Calculated properties

At the HSE06 level, the NH-decorated oxygen vacancy close to the a-SiO$_{2}$/a-InGaZnO$_{4}$ interface in model 2 (within non-crystalline InGaZnO$_{4}$, 2.3 Å from interface no. 1) (remark: one site in one model; a metastable level; the glass itself may hold the carrier; the passivant doesn't stay bonded at the defect; the defect moves or rebonds away from this site; includes a wider rearrangement of the stack; an unsure charge correction; this method missed its lab check) shows an E(+5/+4) − E$_{V}$, with E$_{V}$ of amorphous InGaZnO$_{4}$ of 1.87 eV.